First-principles data

DFT-LDA run on SbVSe4 (P-6m2), ε_biax = +2% in the (0001) plane, all other strains zero finished: net moment = 0.15 μB/atom
vdW-DF-cx run on SbVS4 (P-6m2), spins ferromagnetic finished: net moment = 0.12 μB/atom
DFT (PBEsol) run on magnesium manganese oxide MgMnO3 (I4/mcm) finished: net moment = 0.00 μB/atom
DFT (PBE) run on Ni4TiGeO8 (F-43m), +2.25% biaxial strain in the (111) plane finished: net moment = 0.57 μB/atom